Computed values

r²SCAN+rVV10 predicts that the (011) surface of Rb5Gd2Sc3O10 (Cmcm) has a surface energy of 0.90 J/m².
r²SCAN+rVV10 predicts that Ca2V2O7 (P-1) has a net magnetic moment μ of 0.00 μ_B/atom.
the RPA on formation and cohesion (on r²SCAN's orbitals) predicts that KHf2N3 (P-3m1) has an energy of formation from the elements within the RPA of -1.49 eV per atom.
r2SCAN meta-GGA gives Mg2Ir2Ga (I4/mmm) a shear modulus of elasticity of 76 GPa and an elastic modulus (E) of 185 GPa.